{"formula": "an O vacancy with 2 La in place of 2 Hf beside it near the interface of amorphous HfO2 on amorphous SiO2", "case": "2.7 Å into the amorphous HfO2 from interface 1", "xc": "TASK", "remark": "one site in one model; a metastable level in HSE06; the glass itself may hold the carrier; includes a wider rearrangement of the stack; the same calculation in HSE06 missed its lab check", "thermodynamic charge-state transition energy (+1/0) measured from the valence band top of amorphous HfO₂ [eV]": 0.29}